| compound | space group | system | theory | remark | result |
|---|---|---|---|---|---|
| beta-Si<sub>3</sub>N<sub>4</sub> | P6<sub>3</sub>/m | Pb-for-Si substitution, μ<sub>tot</sub>(q = 0) = 0 μB, μ<sub>tot</sub>(q = -1) = 1 μB | r2SCAN | one charge is never the lowest (negative U); this method missed its lab check | transition level above valence band (0/-1) 3.24 eV; transition level below conduction band (0/-1) 1.75 eV |
| MgO | Fm-3m | As-for-O substitution | r²SCAN with HSE06 band edges | the host's gap may be too narrow; this method missed its lab check | transition level above valence band (+1/0) 2.58 eV; transition level below conduction band (+1/0) 3.96 eV; transition level above valence band (0/-1) 3.52 eV; transition level below conduction band (0/-1) 3.02 eV |
| Si2CN4 | Aea2 | interstitial Al | r²SCAN with HSE06 band edges | a lower state may be missing; the host's gap may be too narrow | transition level above valence band (+1/0) 2.54 eV; transition level below conduction band (+1/0) 3.24 eV; transition level above valence band (0/-1) 3.38 eV; transition level below conduction band (0/-1) 2.40 eV |
| monoclinic HfO<sub>2</sub> | P2<sub>1</sub>/c | F-for-O substitution, energetically preferred configuration in each charge state | HSE06 | not checked against measurements | transition level above valence band (0/-1) 5.62 eV; pressure coefficient of the transition level's height above the valence band (0/-1) 12 meV/GPa; pressure coefficient of the transition level's depth below the conduction band (0/-1) -12 meV/GPa |